[CCSD(T)//ωB97X-D3(BJ)] gaseous NFCl2, name: dichlorofluoroamine: IP_vert = 11.20 eV
[DFT (r2SCAN)] Pd [Fm-3m], coherent twin boundary on (111) (remark: rough): expansion normal to the fault plane = 0.02 angstrom
[DFT (r2SCAN)] wurtzite InN [P6_3mc, hexagonal], phosphorus substituting for nitrogen: net atomic charge of P from Bader analysis, defect charge state 0 = -1.09 e
[RPBE//rev-vdW-DF2] CHCCHCHC adsorbate on Ru(10-11) (remark: the same calculation in rev-vdW-DF2 missed its lab check): E_form using CH4 gas and H2 gas as references = 5.61 eV
[rev-vdW-DF2] parallel-stacked bilayer BN sliding from the Ab Bc to the Ab Ca configuration, at +1% biaxial strain, sites lettered from the bottom, anions in capitals (remark: the same calculation in r2SCAN+rVV10 missed its lab check; sensitive to the choice of valence shells): shear soliton width (Frenkel-Kontorova model) = 6.83 nm
[LAK on r2SCAN geometries] InGaZnO4 in the amorphous phase, In atom (bonded to 6 O; 3.77 Å from the defect) at an O vacancy (charge +2; the missing O was bonded to 2 Ga and 1 Zn; nearest metals Ga at 1.6 Å, Zn at 1.9 Å, Zn at 2.5 Å, Ga at 2.8 Å and Zn at 3.1 Å) (remark: such values missed their lab check, which had only other elements; a learned potential made the glass; includes a lasting rearrangement of the glass): C_Q(¹¹⁵In) = -220 MHz
[transition-state theory on r2SCAN+rVV10 (no better than guessing on published processes)] bare W(110) versus amorphous HfO2 with 6.7 OH per nm², initial uptake of MoO2Cl2 after the inhibitor acetylacetone (enol) (100 Pa; a layer with a one-molecule gap in each cell wherever it stays), precursor at 10 Pa (remark: this method missed its lab check on sticking probabilities; first steps on ideal surfaces, not a film's selectivity; one patch of a glass that a learned potential made; this approach missed its lab check on selectivity; uptake on HfO2 is rough; uptake on W(110) may be too high): log10 of the uptake rate ratio of W(110) to HfO2 at 250 °C = 0.0, log10 of the uptake rate ratio of W(110) to HfO2 at 400 °C = 0.1
[r2SCAN with HSE06 band edges] ceria (CeO2) [Fm-3m], P on Ce's site, with the pure elements as reservoirs (remark: not checked against measurements): energy of defect formation with the Fermi level at the gap centre = 5.06 eV, ground-state defect charge for EF − EV = Eg/2 = 1 e
[HSE06 on r2SCAN+rVV10 geometries] MoS2(1L)/Al2Se3(1L) stack (polar Al2Se3, α-In2Se3 prototype), 2×2 on √3×√3 cells, rotated by 30°, the polar layer strained to fit, the polar layer's dipole away from MoS2, which lies on its sixfold side (remark: not checked against measurements): theoretical band-gap energy = 1.63 eV
[scalar-relativistic r2SCAN] isolated Ne⁰–Ru⁰ atom pair, lowest electronic state found: energy difference ΔE between the second-lowest and lowest electronic configurations found at a separation of 1.3 Å = 0.41 eV, energy difference ΔE between the second-lowest and lowest electronic configurations found at a separation of 1.4 Å = 0.04 eV, energy difference ΔE between the second-lowest and lowest electronic configurations found at a separation of 1.5 Å = 0.09 eV, energy difference ΔE between the second-lowest and lowest electronic configurations found at a separation of 1.6 Å = 0.07 eV, energy difference ΔE between the second-lowest and lowest electronic configurations found at a separation of 1.8 Å = 0.10 eV, energy difference ΔE between the second-lowest and lowest electronic configurations found at a separation of 2 Å = 0.12 eV
[r2SCAN+rVV10//rev-vdW-DF2] NH2NH on NH-precovered Rh(211) (9.4 NH/nm²), 1.07 nm² cell (remark: the same calculation in rev-vdW-DF2 missed its lab check on clean surfaces; the slab's lower magnetic state isn't used): E_form using NH3 gas and H2 gas as references = 1.35 eV, E_ads − E_ads(clean surface), positive if weaker = 1.05 eV
[optB88-vdW//rev-vdW-DF2] reaction H2O* + O* → 2 OH* on Si-terminated tetragonal WSi2(112) (remark: the same calculation in rev-vdW-DF2 missed its lab check; the surface itself rearranges; a lower minimum lies just before the saddle; the top lies below the separated reactants or products): Ea relative to separately adsorbed reactants = -0.31 eV
[HSE06-D3(BJ)//r2SCAN+rVV10] amorphous HfO2 with 6.7 OH per nm², reaction C4H12NSi* + H2 → C4H13NSi + H* at a full inhibitor layer of bis(dimethylamino)dimethylsilane (bound by SiMe2(NMe2)2 + H* → SiC4H12N* + C2H7N; 1.7 per nm²), 1.19 nm² cell (remark: r2SCAN+rVV10 missed its lab check on layers' densities and losses; one patch of a glass that a learned potential made): overall energy change of reaction from isolated reactants to isolated products = 2.04 eV
[DFT (r2SCAN)] doubly H-occupied O vacancy in amorphous indium gallium zinc oxide (In:Ga:Zn = 1:3:6) (remark: a learned potential made the glass; not checked against measurements; the RPA puts such levels lower in energy): std. dev. of the charge-state transition level ε(+2/0) over sites = 0.16 eV, standard deviation of the (+2/0) charge transition level over sites, after any downhill hop in each charge state = 0.12 eV
[r2SCAN-D4//PBE0-D3(BJ)] gas-phase reaction WOBr4 + SiH4 → W(O)HBr3 + SiH3Br (remark: not checked against measurements): ΔH_298K for the reaction = -6.3 kJ/mol
[r2SCAN+rVV10//rev-vdW-DF2] reaction ZrCl* + H* → Zr* + HCl* on Si-terminated ZrSi2(021) (axes c < a < b) (remark: this method puts whole depositions too far uphill): reaction energy E_rxn, non-interacting separate adsorbates = 2.85 eV
[HSE06//r2SCAN+rVV10] rearranged configuration of a-Si3N4 with surface NH2 and NH after HF adsorption at 6.9 molecules/nm², removal of one surface atom as NH3(g), 1.16 nm² cell (remark: not checked against measurements; a rebuilt layer, which a real surface needn't reach; an upper bound; one patch of a glass that a learned potential made): E_removal (easiest site found, any ligands from the surface) = 0.26 eV
[rev-vdW-DF2] CH2OH* on Al-terminated Al3Ti(110): smallest bond length between C of the adsorbate and Al of the surface = 2.05 angstrom, smallest bond length between O of the adsorbate and Al of the surface = 1.94 angstrom, d_C–H of the adsorbed species = 1.10 angstrom, d_C–O of the adsorbed species = 1.51 angstrom, d_O–H of the adsorbed species = 0.98 angstrom
[rev-vdW-DF2] CoSi2(110) slab with one P atom substituted at the Si site 3.8 Å below its Co/Si-terminated surface: height h of P above the top atoms of the bare surface = -3.84 angstrom, off-centre displacement of the phosphorus atom = 0.04 angstrom, shortest d(P–Co) = 2.21 angstrom, shortest d(P–Si) = 2.68 angstrom, Bader charge on P = -0.26 e, largest atomic displacement in the host lattice = 0.12 angstrom
[harmonic transition-state theory on rev-vdW-DF2] dissociation of adsorbed SiBr into adsorbed Br and Si on Mo(111) (remark: this method missed its lab check on barriers; no saddle, as the path falls straight to the products; a reactant or product has no intact minimum): log10 of the site-normalized backward rate constant in s⁻¹ at unit coverages, 300 °C = 1.8
[LAK] fcc K, r2SCAN structure: average Fermi velocity = 8.68 ×10⁵ m/s
[transition-state theory on r2SCAN+rVV10] W native oxide, modeled as a-WO3 with 4.1 OH/nm², reaction BuPO3H2 → PC4H11O3(H)* (in which the surface's O-H bond parts, with what it took from the surface in brackets; BuPO3H2 = butylphosphonic acid), 1.46 nm² cell, gas at 10 Pa (remark: this method missed its lab check on sticking probabilities; no saddle was found; one patch of a glass that a learned potential made; the product can fall back, so it assumes a further step that takes 1 s): base-10 logarithm of the per-site net rate in s⁻¹ at 150 °C, assuming no competing reactions = 3.6, base-10 logarithm of the per-site net rate in s⁻¹ at 250 °C, assuming no competing reactions = -0.2, base-10 logarithm of the per-site net rate in s⁻¹ at 350 °C, assuming no competing reactions = -2.9, base-10 logarithm of the per-site net rate in s⁻¹ at 450 °C, assuming no competing reactions = -4.8
[DFT (r2SCAN)] O-site N dopant in amorphous InGaZnO (In/Ga/Zn = 5/1/6), at an O site originally bonded to Zn at 1.99 Å, In at 2.05 Å, Zn at 2.12 Å, In at 2.31 Å (remark: a learned potential made the glass; not checked against measurements, and a related check on crystals missed; the RPA puts such levels lower in energy; one site in one model; in a larger cell the conduction band may take its electrons): (-/+) defect level below the bottom of the conduction band = 0.39 eV
[HSE06 (relaxed in HSE06) + transition-state theory with r2SCAN prefactors] vacant O site in amorphous In–Ga–Zn oxide (In:Ga:Zn = 1:1:2), 162-atom sample no. 4 (remark: a learned potential made the glass; not checked against measurements; corrected for the glass's own relaxation): diffusion activation energy of the defect (charge state +2, 100–400 °C) = 0.95 eV, log10 of the diffusion pre-exponential factor D0 in cm²/s, charge state +2, 100 to 400 °C = -2.5